DFT results

CdIr2Se4 (cadmium iridium selenide) (space group Fd-3m)
functional: DFT-r2SCAN
ΔE vs. competing phases: 11 meV/atom

Ta-V-Re compound TaVRe2 (space group Fm-3m), (110) slab
functional: DFT-r2SCAN
E_vac − E_F: 4.83 eV

Cd-In compound CdIn (space group Cmcm)
functional: DFT-r2SCAN
median-to-maximum ratio of the plasma frequencies along the three principal axes: 0.86
integrated solar absorptance A_sol of an optically flat surface: 14 %
daylight transmittance at a film thickness of 10 nm: 14 %
plasmonic figure of merit −ε′/ε″ at 633 nm: 1.44
optical reflectivity at a wavelength of 633 nm: 83 %
reflectance contrast between polarisations at 633 nm: 3 points

CsSr2As (space group R-3m)
functional: optB86b-vdW
formation energy per atom: -0.62 eV/atom

La3RuN4F (space group I4/mcm)
functional: r2SCAN+rVV10
density: 7.33 g/cm3
ΔE vs. competing phases: 134 meV/atom
cohesive energy per atom: 5.97 eV/atom
D(E_F): 0.28 per eV per atom

AgP2 (space group C2/c)
functional: DFT-r2SCAN
magnetic moment: 0.00 Bohr magnetons per atom

BaCu2O4 (barium copper oxide) (space group C2/m)
functional: r2SCAN+U, at 300 K with vibrations
mean atomic volume at T = 300 K including lattice vibrations from r2SCAN with a Hubbard U correction: 15.90 Å³/atom

Cu12FeAl3S16 (space group I-43m), (100) surface
functional: DFT-r2SCAN
E_surf: 0.83 J/m^2

CsKPdC2 (cesium potassium palladium carbide) (space group C2/m)
functional: DFT-r2SCAN
density: 3.77 g/cm3
ΔE vs. competing phases: 9 meV/atom
cohesive energy per atom: 4.22 eV/atom

Al2SiSe (space group I-42d), temperature: 300
functional: DFT-HSE06
lattice thermal conductivity along the c axis at 300 K (BTE, HSE06): 17.16 W/(m·K)

RaSnSeS2 (space group Pnma)
functional: HSE06+D3
theoretical E_g: 1.05 eV

ZnSi2B12 (space group Pnma), temperature: 300, grain: 20
functional: Boltzmann equation in PET-MAD, on a structure that the potential relaxed and DFT didn't
directionally averaged lattice contribution to the thermal conductivity at 300 K (MLFF + BTE): 4.14 W/(m·K)
largest principal value of the lattice thermal conductivity tensor at 300 K (machine learning interatomic potential, phonon BTE): 5.50 W/(m·K)
smallest eigenvalue of κ_lat (ML potential, phonon BTE, T = 300 K): 2.94 W/(m·K)
highest-to-lowest directional ratio of lattice thermal conductivity κ_l at 300 K obtained by solving the BTE with a machine learning potential (MLP): 1.87
isotropic average of κ_l at 300 K in the absence of isotopic disorder (MLFF-based Boltzmann transport calculation): 4.47 W/(m·K)
phonon ⟨Γ/ω⟩ at 300 K (MLIP, BTE): 2.01 %